Computed values

Task: estimate the r²SCAN+rVV10 shifted to the HSE06 gap result for RbBeScSe3 [Cmcm].
Answer: calculated absorption edge offset above E_g 0.09 eV, energy at which direct absorption first reaches 10 per micrometre 3.12 eV, direct optical absorption coefficient α at λ = 589 nm 0.00 per μm and maximum theoretical PV efficiency for a 0.5-micrometer-thick absorber (direct absorption only) 10.3 %

Task: estimate the r²SCAN shifted to the HSE06 gap result for RuKCs2O4 [I-4].
Answer: calculated absorption edge offset above E_g 0.06 eV, energy at which direct absorption first reaches 10 per micrometre 2.59 eV, direct optical absorption coefficient α at λ = 589 nm 0.00 per μm and maximum theoretical PV efficiency for a 0.5-micrometer-thick absorber (direct absorption only) 11.6 %

Task: estimate the r²SCAN+rVV10 shifted to the HSE06 gap result for NaTlRuCl6 [C2].
Answer: calculated absorption edge offset above E_g 0.02 eV, energy at which direct absorption first reaches 10 per micrometre 1.65 eV, direct optical absorption coefficient α at λ = 589 nm 1.3 per μm and maximum theoretical PV efficiency for a 0.5-micrometer-thick absorber (direct absorption only) 26.3 %

Q: What does r²SCAN shifted to the HSE06 gap + spin-orbit coupling give for ZrInAuTe3 [P2_1/m]?
A: The calculated absorption edge offset above E_g is 0.16 eV, the energy at which direct absorption first reaches 10 per micrometre is 1.27 eV, the direct optical absorption coefficient α at λ = 589 nm is 38 per μm and the maximum theoretical PV efficiency for a 0.5-micrometer-thick absorber (direct absorption only) is 2.2 %.

Task: estimate the r²SCAN shifted to the HSE06 gap result for RbCuPdS5 [P21/m].
Answer: calculated absorption edge offset above E_g 0.03 eV, energy at which direct absorption first reaches 10 per micrometre 2.10 eV, direct optical absorption coefficient α at λ = 589 nm 11 per μm and maximum theoretical PV efficiency for a 0.5-micrometer-thick absorber (direct absorption only) 21.3 %

Task: estimate the r²SCAN+rVV10 shifted to the HSE06 gap result for ordered WSe0.5S1.5 [Pm].
Answer: calculated absorption edge offset above E_g 0.68 eV, energy at which direct absorption first reaches 10 per micrometre 2.31 eV, direct optical absorption coefficient α at λ = 589 nm 0.00 per μm and maximum theoretical PV efficiency for a 0.5-micrometer-thick absorber (direct absorption only) 11.9 %

Task: estimate the r²SCAN+U shifted to the HSE06 gap result for Fe3O2F2 [Pmma].
Answer: calculated absorption edge offset above E_g 0.90 eV, energy at which direct absorption first reaches 10 per micrometre 4.57 eV, direct optical absorption coefficient α at λ = 589 nm 0.00 per μm and maximum theoretical PV efficiency for a 0.5-micrometer-thick absorber (direct absorption only) 7.6 %

Q: What does r²SCAN shifted to the HSE06 gap give for chalcopyrite CuInS2 [I-42d]?
A: The calculated absorption edge offset above E_g is 0.02 eV, the energy at which direct absorption first reaches 10 per micrometre is 2.40 eV, the direct optical absorption coefficient α at λ = 589 nm is 8.1 per μm and the maximum theoretical PV efficiency for a 0.5-micrometer-thick absorber (direct absorption only) is 32.5 %.

Task: estimate the r²SCAN+rVV10 shifted to the HSE06 gap result for Pd3Rb2Se4 [Fmmm].
Answer: calculated absorption edge offset above E_g 0.26 eV, energy at which direct absorption first reaches 10 per micrometre 2.20 eV, direct optical absorption coefficient α at λ = 589 nm 2.8 per μm and maximum theoretical PV efficiency for a 0.5-micrometer-thick absorber (direct absorption only) 21.6 %

Q: What does r²SCAN shifted to the HSE06 gap give for HfLa2N2S2 [I4/mmm]?
A: The calculated absorption edge offset above E_g is 0.08 eV, the energy at which direct absorption first reaches 10 per micrometre is 3.23 eV, the direct optical absorption coefficient α at λ = 589 nm is 4.3 per μm and the maximum theoretical PV efficiency for a 0.5-micrometer-thick absorber (direct absorption only) is 24.2 %.

Q: What does r²SCAN+rVV10 shifted to the HSE06 gap give for CeLa2Cs2Se6 [C2/m]?
A: The calculated absorption edge offset above E_g is 0.19 eV, the energy at which direct absorption first reaches 10 per micrometre is 2.60 eV, the direct optical absorption coefficient α at λ = 589 nm is 0.00 per μm and the maximum theoretical PV efficiency for a 0.5-micrometer-thick absorber (direct absorption only) is 14.8 %.

Q: What does r²SCAN+rVV10 shifted to the HSE06 gap give for ZrSeS [P3m1]?
A: The calculated absorption edge offset above E_g is 0.73 eV, the energy at which direct absorption first reaches 10 per micrometre is 2.16 eV, the direct optical absorption coefficient α at λ = 589 nm is 6.1 per μm and the maximum theoretical PV efficiency for a 0.5-micrometer-thick absorber (direct absorption only) is 12.4 %.